Calculated properties

Ge(100)(2×1) with 0.5 ML OH and 0.5 ML H paired on each dimer, with OH confined to one side of the row, surface O atom (bonded to H, and to Si of the adsorbate; donating an H bond to O; 0.1 Å below the adsorbate-free surface's top heavy atom; one of 2 alike) beside reacted SiH2I2 (split into H3IO2Si (with H2O2 from the slab, with no bond to the surface), H (on Ge) and I (on Ge)), coverage 0.78 × 10¹⁴ cm⁻² by r2SCAN on r2SCAN+rVV10 geometries (remark: other products may be lower) => Bader charge of O (ground state) -1.52 e, Bader charge of O (with the core hole, counting its charge) -0.90 e, range of the initial-state O 1s shifts over the like atoms (highest less lowest) 0.30 eV
hexagonal La2O3 (space group P-3m1), Si on La's site next to interstitial H, charge -2 by DFT (r2SCAN) => Bader charge of O (one atom 2.9 Å from the defect's centre) -1.44 e, Bader charge of O (one atom 3.2 Å from the defect's centre) -1.36 e, Bader charge of O (one atom 3.3 Å from the defect's centre) -1.55 e, Bader charge of O (one atom 3.5 Å from the defect's centre) -1.41 e, Bader charge of O (one atom 3.7 Å from the defect's centre) -1.36 e, Bader charge of O (one atom 3.8 Å from the defect's centre) -1.36 e
α-cristobalite SiO2(101) with 4.9 single silanols per nm², surface O atom (bonded to Si, and to Si of the adsorbate; 0.1 Å above the adsorbate-free surface's top heavy atom) beside the adsorbed product of the step O-SiH2(SiH3)* + O3 → O-SiH(SiH3)(OOOH)* (earlier: Si3H8 binds at O-H and loses SiH3 as SiH4), coverage 0.61 per nm² by r2SCAN on r2SCAN+rVV10 geometries (remark: the product may have lower forms) => Bader charge of O (ground state) -1.63 e, Bader charge of O (with the core hole, counting its charge) -0.92 e
clean bixbyite In₂O₃(111) surface, surface O atom (bonded to 3 In, and to Hf of the adsorbate; 0.2 Å above the adsorbate-free surface's top heavy atom) beside intact adsorbed HfCl4, coverage 0.56 × 10¹⁴ cm⁻² by r2SCAN on r2SCAN+rVV10 geometries (remark: partly dissociated, with a bond stretched by over 18%; at best metastable, as a reacted form is lower) => Bader charge of O (ground state) -1.28 e, Bader charge of O (with the core hole, counting its charge) -0.80 e